DFT-r2SCAN predicts that hexagonal Ca2Cu3Ga6 [P-62m] has an absorption cross section per particle volume (C_abs/V) for a small sphere immersed in water, 400 to 700 nm of 17 μm²/μm³ and an absorption cross section per particle volume (C_abs/V) for a small sphere immersed in water, 700 to 1350 nm of 3.4 μm²/μm³.